First-principles data

HSE06 gives Na2PdH6 in No. 225 a calculated E_gap of 3.92 eV.

HSE06 predicts that Ru4NiGe5 in No. 12 has a calculated E_gap of 0.00 eV.